{"formula": "hexagonal CuAlO2(10-10) on top of Bi2GeTe4(0001)", "xc": "r²SCAN+rVV10", "interface separation energy [J/m2]": 0.380, "shortest interatomic distance across the interface [Å]": 2.73, "potential step due to the interface dipole [eV]": -0.00305}
{"formula": "MgBr2(0001) on a ZnSe(111)A substrate, lattice match 2", "xc": "r²SCAN+rVV10 with HSE06 band edges", "barrier height for holes going from MgBr2 to ZnSe [eV]": -2.92, "barrier height for electrons going from ZnSe to MgBr2 [eV]": 0.195}
{"formula": "2L-BiOCl", "xc": "r²SCAN+rVV10", "separation work [J/m2]": 0.403, "tangential stiffness [GPa/nm]": 35.4, "vdW gap between facing atomic planes [Å]": 2.23}
{"formula": "SnO(001) on a GaP(110) substrate, lattice match 2", "xc": "r²SCAN+rVV10 with HSE06 band edges", "barrier height for holes going from SnO to GaP [eV]": 0.516, "barrier height for electrons going from GaP to SnO [eV]": -1.45}